Calculated properties

Task: estimate the r²SCAN result for interstitial N at the Σ5 (210)[001] symmetric tilt grain boundary in CsCl-type RuAl (most stable interstitial site, one solute atom per 1.19 nm²) (remark: not checked against measurements).
Answer: segregation energy from an interstitial site in bulk RuAl (negative if bound) -0.13 eV

Task: estimate the r²SCAN result for RuAl(110)/3C-SiC(111) CSL heterointerface (Si-terminated SiC) with interstitial F (area per solute 1.64 nm², supercell with 13:20 surface cells, rotation angle 16.1°, in-plane strains in SiC of 0.8% and -1.3%) (remark: not checked against measurements; an idealized interface, with no sites tried inside the SiC; the host has moments that may be an artifact).
Answer: segregation energy from an interstitial site in bulk RuAl (negative if bound) (most stable site) -3.12 eV